Computed values

compound & symmetry & system & theory & magnetic ions' share of the states at the poorer edge of the gap by DMFT, taken as 0 if there is no gap or a wide band sets it [%] \\
\hline
Ba2NpMoO6 & I4/m & double counting: following, kelvin: 600 & PBEsol+DMFT at 600 K with plain 5f bands & 0.00 \\
NiTi$_2$O$_5$ & #63 & double counting: following, kelvin: 600 & r2SCAN+DMFT at 600 K & 0.00 \\
CaCu5-type YCo$_5$ & - & j: 1.2, double counting: fixed, kelvin: 600 & r2SCAN+DMFT at 600 K with J = 1.2 eV and a fixed double counting & 0.00 \\
Mn4Co8Ga3Ge & R-3m & double counting: fixed, kelvin: 600 & r2SCAN+DMFT at 600 K with a fixed double counting & 0.00 \\
CoPt2 & I4/mmm & double counting: fixed, kelvin: 600 & r2SCAN+DMFT at 600 K with a fixed double counting & 0.00 \\
ScMn$_2$B$_2$ & #139 & double counting: fixed, kelvin: 600 & r2SCAN+DMFT at 600 K with a fixed double counting & 0.00 \\
Rh$_2$FeSn & #139 & double counting: fixed, kelvin: 600 & r2SCAN+DMFT at 600 K with a fixed double counting & 0.00 \\
CuRuO$_4$ & #30 & double counting: following, kelvin: 600 & r2SCAN+DMFT at 600 K & 0.00 \\